Ga4Sb3N (Pm-3m) by PBEsol (remark: doubtful) -> density of states N(E) averaged over approximately E_F ± 0.2 eV 0.520 states/eV per atom
Hf2MnCo3 (R-3m) by LDA -> total magnetic moment per atom 0.32 μ_B/atom
2H-elemental silicon by HISS -> computed lowest direct bandgap 2.065 eV, m_h* (harmonic average over directions) 0.264 m₀ [experiment: Si (Fd-3m): hole mass = 0.56 m_e (averaged value); Si (phase not stated): smallest direct gap = 3.4 eV (4.2 K, at Γ point)]
AuCu5 (Pmmn), -1.5% uniaxial strain along [001] by PET-OMat-S (machine-learned potential) -> strain energy E_s 1.031 meV atom⁻¹, axial stress under uniaxial loading (tensile positive) -1.773 GPa